NbNa3O8 in I-42m, #121 by LDA (remark: doubtful) => reciprocal of the direction-averaged inverse hole effective mass 5.468 m_e
ordered W0.75Mo0.25O3 in P4, #75, (100) biaxial strain, ε∥ = -3.6%, ε⊥ = 0 by AM05 (remark: doubtful) => reciprocal of the direction-averaged inverse hole effective mass 1.762 m_e
HfAl2MgO6 in P-3m1, #164 by mBJ (remark: doubtful) => reciprocal of the direction-averaged inverse hole effective mass 2.622 m_e
Hf2SrBaO6 in P4/mmm, #123 by r²SCAN (remark: doubtful) => reciprocal of the direction-averaged inverse hole effective mass 1.214 m_e